Computed values

Q: What does r2SCAN meta-GGA give for K3WN3 (Cmcm)?
A: The volume is 19.9 Å3/atom.

Task: estimate the HSE06 hybrid DFT result for the scandium indium sulfide ScInS3 (#36).
Answer: theoretical bandgap 2.67 eV

Q: What does r2SCAN+rVV10 give for K2YP2S7 (#5)?
A: The 3p orbital population per K atom (occupied states) is 6.0, the occupied K 3p band centre relative to the VBM is -13.07 eV, the 4d orbital population per Y atom (occupied states) is 1.7, the 3p orbital population per P atom (occupied states) is 2.9, the 3p orbital population per S atom (occupied states) is 4.7 and the occupied S 3p band centre relative to the VBM is -2.21 eV.

Q: What does r2SCAN meta-GGA give for the Ba-Pd-Bi compound Ba2Pd12Bi7 (#147)?
A: The orbital-resolved DOS at EF for Ba 5d (eV⁻¹ per Ba atom) is 0.49, the orbital-resolved DOS at EF for Pd 4d (eV⁻¹ per Pd atom) is 0.33, the orbital-resolved DOS at EF for Bi 6s (eV⁻¹ per Bi atom) is 0.034 and the orbital-resolved DOS at EF for Bi 6p (eV⁻¹ per Bi atom) is 0.64.

Q: What does r2SCAN meta-GGA give for the gadolinium zinc oxide Gd3ZnO (#221)?
A: The Gd–O nearest-neighbor distance is 2.39 angstrom and the Gd–Zn nearest-neighbor distance is 3.38 angstrom.

Task: estimate the r2SCAN meta-GGA result for the Zr-Mo-Fe compound ZrMo3Fe8 (#156).
Answer: 4d orbital population per Zr atom (occupied states) 3.2, occupied Zr 4d band centre relative to EF -2.24 eV, 4d orbital population per Mo atom (occupied states) 5.4, occupied Mo 4d band centre relative to EF -2.12 eV, 3d orbital population per Fe atom (occupied states) 6.7 and occupied Fe 3d band centre relative to EF -2.62 eV

Task: estimate the r2SCAN meta-GGA result for the erbium platinum germanide ErPtGe2 (#71).
Answer: bulk modulus B0 127 GPa

Q: What does HSE06 hybrid DFT give for Ti5MoN6 (C2/m)?
A: The theoretical bandgap is 0.00 eV.

Task: estimate the r2SCAN+rVV10 result for the calcium promethium copper selenide CaPmCuSe3 (#11).
Answer: electron effective mass along the b axis 0.28 mₑ and electron effective mass along a 0.38 mₑ

Q: What does r2SCAN meta-GGA give for SnP2N4 (Cmm2)?
A: The 2p orbital population per N atom (occupied states) is 4.3 and the occupied N 2p band centre relative to the VBM is -4.07 eV.

Task: estimate the r2SCAN meta-GGA result for BaSrCeBiO6 (#2).
Answer: 6s orbital population per Bi atom (occupied states) 1.4, occupied Bi 6s band centre relative to the VBM -9.26 eV, 6p orbital population per Bi atom (occupied states) 1.2, occupied Bi 6p band centre relative to the VBM -4.69 eV, 2p orbital population per O atom (occupied states) 5.0 and occupied O 2p band centre relative to the VBM -2.92 eV

Task: estimate the r2SCAN+U result for Zn3Fe3(AsO4)4 (#14).
Answer: electron effective mass m* 0.39 mₑ

Task: estimate the r2SCAN+U result for the vanadium molybdenum fluoride V2MoF8 (#12).
Answer: average volume of vanadium atoms by Bader partitioning 9.1 Å³, average volume of molybdenum atoms by Bader partitioning 13.1 Å³ and average volume of fluorine atoms by Bader partitioning 13.7 Å³

Q: What does r2SCAN+rVV10 shifted to the HSE06 gap give for Hg2BrCl (#107)?
A: The optical absorption edge at 1 μm⁻¹ (direct transitions only) is 3.74 eV, the theoretical offset of the absorption onset above the band gap is 0.75 eV, the optical absorption edge at 10 μm⁻¹ (direct transitions only) is 3.75 eV, the direct optical absorption coefficient α at λ = 589 nm is 0.00 per μm and the ideal solar cell efficiency for a 0.5 μm thick absorber with direct absorption only is 0.3 %.

Task: estimate the r2SCAN meta-GGA result for Ti2CAs (#194).
Answer: shear modulus G 79.4 GPa, Young's modulus E 208 GPa, Poisson's ratio σ 0.31, density 5.72 g/cm^3, bulk modulus of elasticity 181 GPa and universal elastic anisotropy index 2.1

Q: What does r2SCAN meta-GGA give for AuGeTeO6 (C2/c)?
A: The hydrostatic pressure coefficient of the energy gap is 15.1 meV/GPa, the theoretical hydrostatic deformation potential of the gap (dE_g/dlnV) is -1.52 eV, the theoretical direct band gap deformation potential ∂Eg,dir/∂ln V is -1.52 eV, the volume dependence of the magnetic moment, ∂ln m/∂ln V is -0.48 and the bulk modulus of elasticity is 101 GPa.